Simulation summary

At the r²SCAN level, Znᵢ in B3 aluminum phosphide (charge +2) shows a distance between Zn and its 4 nearest P neighbours of 2.39 Å, a longitudinal force constant Φ_L(Zn–P) for the 4 P atoms nearest to Zn of 3.8 eV/Å², a distance between Zn and its 6 nearest Al neighbours of 2.86 Å and a longitudinal force constant Φ_L(Zn–Al) for the 6 Al atoms nearest to Zn of 1.8 eV/Å².